DFT results

## fcc Ir(111) with one adsorbed Al atom per cell, 102 Å² surface cell
r2SCAN + Boltzmann transport results
remark: this method missed its lab check
surface diffuseness 1 − p (0 = fully specular): 0.676
(ρ − ρ$_{bulk}$)·d per surface of a thick film: 3.96 μΩ cm nm
diffuse scattering cross section per defect: 17.4 Å²
Δ(ρd) at 1 defect/nm², relative to the clean surface: 1.02 μΩ cm nm

## A15 AlV$_{3}$
r2SCAN+rVV10//rev-vdW-DF2 results
remark: has imaginary modes
ΔE$_{f}$: -0.17 eV/atom

## N_O in amorphous In-Zn oxide (In:Zn = 1:3), per-site values, averaged
HSE06 results
remark: a learned potential made the glass; not checked against measurements, and a related check on crystals missed; the RPA puts such levels lower in energy
(+1/-1) CTL below the CBM: 0.63 eV

## phosphorus–molybdenum neutral-atom pair in isolation, lowest-energy spin-unrestricted solution found
scalar-relativistic r2SCAN results
remark: spin-contaminated, so the true ground state's may differ
N↑ − N↓ at 2 Å separation: 3

## cubic Rh [Fm$\bar{3}$m, cubic], vacancy-trapped oxygen, O adjacent to 3 Rh
r2SCAN+rVV10 on rescaled r2SCAN geometries results
remark: not checked against measurements
interstitial O–vacancy binding energy without zero-point correction (positive = attractive): 1.67 eV
trapping energy of interstitial oxygen at the vacancy (positive if trapping is favourable, including r2SCAN zero-point energy): 1.71 eV

## diamond(111), with one H on each top C atom, reaction C-H* + HfCl4 → C-HfCl3* + HCl (ligand exchange on a hydrogen-ended surface), 0.88 nm² surface cell
HSE06-D3(BJ)//r2SCAN+rVV10 with a ωB97M-V cluster correction results
remark: not checked against measurements
activation energy with respect to the adsorbed reactant: 3.60 eV
saddle-point energy relative to the separated reactants: 3.12 eV
barrier for the back reaction of the adsorbed products: 1.17 eV
energetic span δE, max(E$_{j}$ − E$_{i}$) with state j after state i, desorption included: 3.60 eV

## bare monoclinic HfO2(001), C atom (in C2H6Al; bonded to 3 H and Al) of reacted AlMe3 (split into C2H6Al (on Hf and O) and CH3 (on Hf)), coverage 0.95 per nm²
r2SCAN on r2SCAN+rVV10 geometries results
remark: the surface is metastable, as it has a lower form; other products may be lower
C Bader charge (ground state): -0.71 e
C Bader charge (core-hole state, incl. hole charge): -1.38 e
gain in QTAIM electron population of the adsorbate due to the core hole (exaggerates the charge transfer): 0.17

## fluorine–barium neutral-atom pair in isolation, lowest-energy state found, with respect to the isolated atoms
scalar-relativistic Hartree-Fock results
remark: not checked against measurements
interaction potential at an internuclear distance of 0.5 Å: 967.4 eV
interaction potential at an internuclear distance of 0.6 Å: 563.0 eV
interaction potential at an internuclear distance of 0.7 Å: 349.1 eV
interaction potential at an internuclear distance of 0.8 Å: 215.6 eV
interaction potential at an internuclear distance of 0.9 Å: 129.1 eV
interaction potential at an internuclear distance of 1 Å: 76.68 eV

## the gas-phase oxidative addition Ru(PhEt) + H2O → RuH(PhEt)(OH), PhEt: ethylbenzene
PBE0-D3(BJ)//ωB97X-D3(BJ) (ωB97X-V for some structures) results
remark: the same calculation in ωB97M-V missed its lab check on activation energies
enthalpy of activation at 298 K (singlet pathway, from separated reactants): 20.0 kJ mol⁻¹

## PtSi [Pnma], free-standing 0.56 nm thick (100) film, 8 atomic layers, both faces Si-terminated and cut 0.96 Å above the next Pt layer
r2SCAN results
optimized spacing between layers 1 and 2, counted from the top surface: 0.762 Å
optimized spacing between layers 2 and 3, counted from the top surface: 0.188 Å
optimized spacing between layers 3 and 4, counted from the top surface: 0.906 Å

## Si [Fd-3m], ordered alloy with Bi on 1 of 16 Si sites, neutral Si15Bi cell of symmetry F-43m, in tension along [111], other stresses relaxed
HSE06 on r2SCAN geometries results
remark: on a coarse k-mesh that may miss the band edges
HOMO–LUMO gap at the maximum r2SCAN stress (zero if the dopant introduces carriers): 0.00 eV

## bixbyite In$_{2}$O$_{3}$, H$_{\mathrm{i}}$–Zn$_{\mathrm{In}}$ pair, charge +1, spin 1/2, on the In site with 6 O at a mean 2.19 Å, about C1 symmetry, nucleus: Zn with 4 O at 1.97 to 2.12 Å, part of the defect, 2.61 Å from the atom with the most spin
HSE06 results
⁶⁷Zn quadrupolar coupling constant C$_{Q}$: -10.5 MHz
asymmetry parameter η: 0.45
site spin magnetisation (Voronoi-cell integration): 0.002 electrons
s-orbital spin population in the atom's PAW sphere: -0.005 electrons
l = 1 component of the spin population in the atom's PAW sphere: -0.005 electrons
d-orbital spin population in the atom's PAW sphere: 0.013 electrons

## amorphous SiO2 with 4.1 Si-CH3 per nm², C atom (in a molecule with no bond to the surface; bonded to 3 H and O; one of 3 alike) of intact adsorbed Si(nPr)(OMe)3, coverage 0.69 per nm²
PBEsol ΔSCF on r2SCAN+rVV10 geometries results
remark: not checked against measurements; one small patch, and a learned potential made the glass
core-level C 1s binding-energy shift (relative to C bonded to 3 H and O in gaseous Si(nPr)(OMe)3): -0.71 eV

## the reaction SiH2Cl2* → SiH2Cl* + Cl* on Co/Si-terminated CoSi(100) precovered with 8.5 Cl per nm², 1.17 nm² cell
harmonic transition-state theory on rev-vdW-DF2 results
remark: this method missed its lab check on clean surfaces' barriers; the layer rearranges into a higher form than its reference, and a lower one may exist
decadic logarithm of the reactive sticking coefficient at 300 °C in the absence of blocking by the layer: -26.1

## substitutional defect H_Se in an unsupported 1T-ZrSe$_{2}$ sheet one monolayer thick
rev-vdW-DF2 results
remark: a shallow level, mostly set by the cell's size; depends on the cell's size; such values missed their lab check
(+1/0) CTL above the VBM: 0.31 eV
(+1/0) CTL below the CBM: 0.15 eV
charge-state transition energy E(+1/0) on the absolute vacuum scale: -5.45 eV

## a free-standing (100) film of 6 cation layers cut from non-polar orthorhombic (Pbcn) Hf0.5Zr0.5O2, indexed on a 4.9 × 5.7 × 5.2 Å cell, Hf and Zr in alternate planes, with 1 H2O taken up on each face per 30 Å² cell
r2SCAN+rVV10 results
remark: not checked against measurements
average bond length d$_{avg}$ between surface OH and its 2 coordinating cations: 2.18 Å
mean Bader charge q$_{B}$ of surface OH species shared by 2 metal centres: -0.69 e

## gas-phase dissociative ionization e⁻ + SiCl(OMe)2 → SiCl(OMe) + OCH3⁺ (rearranged) + 2 e⁻
PBE0-D3(BJ)//ωB97X-D3(BJ) results
remark: not checked against measurements
thermochemical threshold at 0 K: 10.18 eV

## Al(hfac)Cl adsorbed on Al-terminated θ-CuAl2(001), hfac: hexafluoroacetylacetonate
rev-vdW-DF2 results
longest C-C bond length in the adsorbate: 1.52 Å
longest intra-adsorbate C-F bond length: 1.36 Å

## cubic Cr$_{2}$Ta [Fd$\bar{3}$m, cubic], r2SCAN-relaxed structure
PBEsol results
ρ₀λ figure of merit in the constant-mean-free-path approximation: 10.1 ×10⁻¹⁶ Ω m²

## AlBr$_{3}$ on Al-terminated Al$_{3}$Ta(110)
RPBE//rev-vdW-DF2 results
remark: the same calculation in rev-vdW-DF2 missed its lab check
energy of adsorption (negative = exothermic): -1.48 eV
formation energy E$_{f}$ with respect to solid aluminum and gaseous HBr and H$_{2}$: -4.39 eV

## hexagonal Pd$_{2}$Si [P$\bar{6}$2m, hexagonal], point defect N$_{\mathrm{i}}$, most favorable position, N 2-fold coordinated by Si
r2SCAN results
Bader charge on N: -1.72 e
N Bader volume: 11.1 Å^3

## the gas-phase reaction PMe3 + NH3 → PMe2(NH2) + CH4
PBE0-D3(BJ) results
remark: not checked against measurements; the barrier from the reactants' complex may be much higher
single-step enthalpy of the transition state relative to separated reactants at 298 K: 273.7 kJ mol⁻¹
ΔS$_{act}$ at 298 K, 1 bar (one step, reactants at infinite separation): -134 J/(mol K)

## TiO$_{2}$ (anatase, 8 f.u. cell, 1 Ge in place of Ti), fully relaxed, space group P$\bar{4}$2m
r2SCAN+rVV10 results
remark: not checked against measurements
average Ti–ligand bond length: 1.944 Å
minimum bond length around Ti: 1.923 Å
CN_eff(Ti): 6
maximum displacement d$_{max}$ of Ti from its ideal site: 0.02 Å
average Ge–ligand bond length: 1.894 Å
minimum bond length around Ge: 1.891 Å

## the gas-phase dissociative ionization e⁻ + AcOH → OAc⁺ (rearranged) + H + 2 e⁻, parent molecule: acetic acid
B2GP-PLYP-D3(BJ)//ωB97X-D3(BJ) results
remark: this method's mean absolute error is over its lab check's limit
thermochemical threshold at 0 K: 12.14 eV

## monoclinic (P21/c) Hf0.5Zr0.5O2 with Pb on 9.38% of the cation sites and compensating vacancies on 4.69% of the O sites, stress-free, one quasi-random Zr15Hf14Pb3O61 cell
r2SCAN+rVV10 results
remark: not checked against measurements
B$_{VRH}$: 163 GPa
arithmetic mean of the Voigt and Reuss shear moduli: 69 GPa

## the reaction CHCO* → CH* + CO* on Ru(10-11)
harmonic transition-state theory on rev-vdW-DF2 results
remark: this method missed its lab check on barriers
log10 k$_{f}$(200 °C) in s⁻¹: 8.9
log10 k$_{f}$(300 °C) in s⁻¹: 9.8
log10 k$_{f}$(400 °C) in s⁻¹: 10.3
log10(k$_{rev}$/s⁻¹) at 300 °C, per site at unit coverages: -2.0

## SiCl$_{4}$/HfSi(210) (Si termination, lattice parameters b < c < a)
optB88-vdW//rev-vdW-DF2 results
remark: the same calculation in rev-vdW-DF2 missed its lab check on binding energies
harmonic Gibbs free energy of adsorption at 10 Pa and 200 °C: 0.46 eV
harmonic Gibbs free energy of adsorption at 10 Pa and 300 °C: 0.69 eV
harmonic Gibbs free energy of adsorption at 10 Pa and 400 °C: 0.92 eV

## otherwise H-terminated 4H-SiC(0001), reaction CH3* + H* → CH4(g) (recombinative desorption) at two neighbouring top atoms (Si-CH3 and Si-H), 0.98 nm² supercell
r2SCAN+rVV10 results
change in the supercell dipole moment along the outward surface normal from the pre-reaction surface to the TS: 0.13 e Å
change in slab dipole per cell along the outward normal from before to after the step, once any volatile product has left: -0.12 e Å

## gaseous Ni(CO)2, name: dicarbonylnickel
ωB97M-V//ωB97X-D3(BJ) results
energy change of the cation on relaxation from the neutral geometry: -0.50 eV
energy of the relaxed anion relative to the anion at the neutral geometry: -0.17 eV

## amorphous In-Ga-Zn oxide (In:Ga:Zn = 4:1:1), O atom (neighbours Zn at 1.94 Å (which has 5 O), In at 2.10 Å (6 O), In at 2.19 Å (6 O), In at 2.27 Å (6 O)), defect-free, quenched sample 4, 1 eV broadening, energy scale calibrated to ZnO's measured peak
r2SCAN with a full core hole results
remark: such values missed their lab check; a learned potential made the glass
rising-edge energy at 0.25 Mb in the O K-edge absorption spectrum: 531.95 eV
intensity-weighted mean energy of the O K-edge absorption (528–548 eV): 538.42 eV
1st peak energy in O K-XANES (of 2 peaks): 533.9 eV
O K-edge photoabsorption peak location (no. 2 of 2): 538.5 eV

## monoclinic Al$_{9}$Ir$_{2}$ [P2$_{1}$/c, monoclinic], r2SCAN-relaxed structure, a < b < c
HSE06 + Boltzmann transport with a constant mean free path results
remark: the same calculation in r2SCAN missed its lab check; a component's sign depends on the scattering that is assumed
ordinary Hall effect (OHE) coefficient averaged over orientations at 295 K (weak field, negative for electrons): 3.07 ×10⁻¹⁰ m³/C

## the gas-phase dissociative electron attachment e⁻ + TaF5(NMe3) → TaF4(NMe3)⁻ (as loosely held pieces) + F
r2SCAN-D4//ωB97X-D3(BJ) results
remark: not checked against measurements
thermochemical threshold at 0 K: 5.64 eV